PbSnCS (R3m) was studied in rev-vdW-DF2, where its theoretical density equals 6.321 g/cc, its average nearest-neighbour interatomic distance equals 2.413 Å, its length of lattice vector a equals 3.671 Å, its length of lattice vector c equals 24.98 Å and its average nearest-neighbor distance at the 3-coordinate S site equals 2.681 Å.
Cd₇SSe₂Te₄ (Cm) ((001) in-plane biaxial strain of -0.8%) was studied in Stillinger-Weber (force field), where its ΔE vs. the undeformed cell equals 0.978 meV atom⁻¹ and its mean in-plane stress (negative in compression) equals -0.632 GPa.
Within PBEsol, MgY₂GeS₆ (P-6m2) (at 8 GPa) is found to have an average volume per atom of 20.7 Å^3/atom.
Y₂SiGeO₇ (Cm) was studied in r2SCAN, where its shortest Y–neighbor distance in the first coordination shell equals 2.218 Å and its maximum first-shell bond length around yttrium equals 2.336 Å.
Within EAM (force field), TiTaW₂Co₁₂ (Amm2) ((001) in-plane biaxial strain of -1.5%) is found to have a ΔE vs. the undeformed cell of 5.460 meV atom⁻¹ and a mean in-plane stress (negative in compression) of -4.699 GPa.
Within PBEsol, ScInAlN3 (P3m1) (+1% biaxial strain in the (0001) plane) is found to have an εzz (z normal to the (0001) plane) of -0.454 %.
Within LDA, cubic BaZrO₃ (+2% strain applied along the [111] axis) is found to have a ΔE vs. the undeformed cell of 4.133 meV atom⁻¹ and a uniaxial stress (tension positive) of 4.589 GPa.
GeSiO₄ (P321) (+1% strain applied along the [0001] axis) was studied in PBEsol, where its calculated lowest direct bandgap equals 3.639 eV.
Within PBEsol, MgCu₂ (Fd-3m) is found to have a ΔHf of -0.14 eV per atom. When it is measured, the formation enthalpy is -35.1 kJ/mol (cubic, 298 K).
Within LDA, InGaAl₂Sb₄ (Pm) (remark: doubtful: it includes the strain energy of another functional's geometry) is found to have a ΔHf of -0.11 eV per atom.
Within SevenNet-l3i5 (machine-learned potential), Y₂ScInN₄ (R3m) is found to have an elastic stiffness constant C44 of 80.10 GPa.
Within rigid-ion Morse (force field), MnGeO3 (R3c) (-2.4% biaxial strain in the (0001) plane) (remark: doubtful) is found to have a ΔE vs. the undeformed cell of 16.89 meV atom⁻¹ and a mean in-plane stress (negative in compression) of -11.60 GPa.
PtPdSi₂ (P2₁/m) (uniaxial strain ∥ [100]: -1.5%, transverse dimensions constant) was studied in PW91, where its N(E) within ~0.2 eV of EF equals 0.234 states/eV per atom.
In3GaSe4 (Cmmm) was studied in MACE-MPA-0 (machine-learned potential), where its average volume per atom equals 25.4 Å^3/atom.
Within HSE06@PBE, a sheet of WSe2 (on the lattice of WS2) is found to have an electron affinity (EA) of 3.22 eV.
Within r²SCAN+SOC, a two-dimensional crystal of WSn₃S₇Se (remark: doubtful) is found to have a work function φ of 5.84 eV.